DFT results

## rhombohedral K2MnGeF6 (R-3)
PET-OMat-S (machine-learned potential) results
lowest optical phonon at the zone centre (negative if imaginary): -29.27 cm⁻¹

## monoclinic Ni5AgCu4Bi2 (Cm)
SOGGA results
density of states within about 0.4 eV of the Fermi level: 0.622 states/eV per atom

## hexagonal LuZr8 (P6/mmm)
PBEsol results
volume: 22.6 Å³ per atom

## rhombohedral Hf4Mo (R-3m)
optPBE-vdW results
density of states within about 0.2 eV of the Fermi level: 0.890 states/eV per atom

## half-Heusler YNiBi (F-43m), -2% biaxial strain in the (001) plane
r²SCAN results
energy relative to the unstrained cell: 12.22 meV/atom
mean in-plane stress, positive in tension: -4.482 GPa

## tetragonal Ti2Nb3Ru5 (P4/mmm)
PET-MAD-S 1.6 (machine-learned potential) results
lowest optical phonon at the zone centre (negative if imaginary): 54.36 cm⁻¹

## triclinic CsAuS2O8 (P-1)
HSE06 results
density: 4.299 g/cm³
mean distance to the nearest neighbour: 1.652 Å
lattice constant a: 4.301 Å
lattice constant c: 9.162 Å
mean distance from the Cs site to its 12 nearest neighbours: 3.341 Å

## orthorhombic Ta4PtCu3Al4 (Amm2), at 10 gigapascals
r²SCAN results
density of states within about 0.4 eV of the Fermi level: 0.552 states/eV per atom

## Y4PSe2S (P2/m)
PBEsol results
reflectance at 589 nm: 23.95 %
refractive index at 589 nm: 1.361
extinction coefficient at 589 nm: 1.259
refractive index at 193 nm: 2.055
extinction coefficient at 193 nm: 1.995

## Pb2RuTaO6 (P4/mmm), at 5 GPa
TM results
volume: 12.7 Å³ per atom

## A15 Ta3Sn
HSE03 results
calculated band gap: 0.00 eV
measured: band gap = 0 eV (A15, a metal, no gap)

## α-CF4 (C2/c)
HSE06+D3 results
mean electron effective mass: 0.67 electron masses

## YSn2 (I41/amd)
LDA results
lowest optical phonon at the zone centre (negative if imaginary): 22.70 cm⁻¹

## tetragonal AgAlPbO4 (I-4)
MACE-MPA-0 (machine-learned potential) results
bulk modulus: 39 GPa

## orthorhombic Fe2PtPd3Rh2 (Pmmm)
PET-OMat-S (machine-learned potential) results
formation energy: -0.07 eV per atom

## rhombohedral CrRuIrGa (R3m), -1% [1-100] uniaxial strain
r²SCAN results
remark: doubtful: the result may have an error that comes from the set-up or the analysis
largest spin moment on one atom: 2.399 μB